Computed values

With DFT (LDA), we obtain for SnIn₂AgAu₄ (Pmm2) (uniaxially strained by -1.5% along [100]) an electronic density of states near the Fermi level (within about 0.2 eV) of 0.322 states/eV per atom.
Calculations on SbBN2 (Pmma) with DFT (LDA) yield an electronic density of states near the Fermi level (within about 0.2 eV) of 0.473 states/eV per atom.
With DFT (PBEsol), we obtain for InAg (Pm) ((001) plane strained biaxially by -0.8%) (remark: doubtful: the cells may differ in a second way, such as a distortion that only some of them made, so their differences needn't come from the stated change) an electronic density of states near the Fermi level (within about 0.2 eV) of 0.296 states/eV per atom, an E(ε) − E(0) of 0.037 meV/atom and an average in-plane stress (tensile positive) of 0.422 GPa.
With vdW-DF-C09, we obtain for SbBP2 (P3m1) an electronic density of states near the Fermi level (within about 0.2 eV) of 0.250 states/eV per atom and a mean Fermi velocity ⟨vF⟩ of 11.78 10⁵ m/s.
Calculations on Ta₂SiGe (Pmm2) (uniaxially strained by +1.5% along [010]) with DFT (PBEsol) yield an electronic density of states near the Fermi level (within about 0.2 eV) of 0.352 states/eV per atom, a mean Fermi velocity ⟨vF⟩ of 7.167 10⁵ m/s, an E(ε) − E(0) of 2.203 meV/atom and a tension-positive uniaxial stress of 3.066 GPa.
With DFT (LDA), we obtain for SnGe₃ (R3m) an electronic density of states near the Fermi level (within about 0.2 eV) of 0.076 states/eV per atom.
Calculations on Al₅Co₃Ru₂ (P6̄m2) with DFT (PBE) yield an electronic density of states near the Fermi level (within about 0.2 eV) of 0.843 states/eV per atom, a spin polarization around the Fermi energy of -13.04 % and a maximum local spin moment of 1.014 μ_B.
With DFT (LDA), we obtain for Zr3Ag4Ge2 (P-62m) (-3% biaxial strain in the (0001) plane, other dimensions held) an electronic density of states near the Fermi level (within about 0.2 eV) of 0.354 states/eV per atom, an E(ε) − E(0) of 32.49 meV/atom and an average in-plane stress (tensile positive) of -10.76 GPa.
With RPBE, we obtain for Ni₄Co₂FeMn (P4̄m2) an electronic density of states near the Fermi level (within about 0.2 eV) of 0.905 states/eV per atom, a spin polarization around the Fermi energy of -35.75 % and a maximum local spin moment of 3.249 μ_B.
Calculations on GaGeSbTe₄ (I4̄m2) (lattice parameters set to ScGeSbTe₄ values) with DFT (PBE) yield an electronic density of states near the Fermi level (within about 0.2 eV) of 0.617 states/eV per atom.
With rSCAN, we obtain for Bi₂Pt (P3̄m1) (initial symmetry C2/m) an electronic density of states near the Fermi level (within about 0.2 eV) of 0.606 states/eV per atom.
Calculations on Rh₃MoZr₂ (R3̄m) (under biaxial strain of +3% in the (0001) plane, other dimensions fixed) with DFT (PBEsol) yield an electronic density of states near the Fermi level (within about 0.2 eV) of 1.007 states/eV per atom.
With DFT (PBEsol), we obtain for rock-salt HfC (Fm-3m) (+0.5% uniaxial strain along [001]) an electronic density of states near the Fermi level (within about 0.2 eV) of 0.144 states/eV per atom, an E(ε) − E(0) of 0.396 meV/atom and a tension-positive uniaxial stress of 2.501 GPa.
Calculations on VCr₂Te₄ (C2/m) (under biaxial strain of -3% in the (001) plane, other dimensions fixed) with DFT (PBEsol) yield an electronic density of states near the Fermi level (within about 0.2 eV) of 0.562 states/eV per atom, a spin polarization around the Fermi energy of 36.20 %, a maximum local spin moment of 2.779 μ_B, an E(ε) − E(0) of 19.10 meV/atom and an average in-plane stress (tensile positive) of -4.925 GPa.
With DFT (PBEsol), we obtain for bcc Rb an electronic density of states near the Fermi level (within about 0.2 eV) of 0.889 states/eV per atom and a mean Fermi velocity ⟨vF⟩ of 7.293 10⁵ m/s.
With DFT (LDA), we obtain for MnVTa₂ (P2/m) ((001) plane strained biaxially by -1%) an electronic density of states near the Fermi level (within about 0.2 eV) of 0.903 states/eV per atom, a mean Fermi velocity ⟨vF⟩ of 4.021 10⁵ m/s, an E(ε) − E(0) of 2.914 meV/atom and an average in-plane stress (tensile positive) of -2.981 GPa.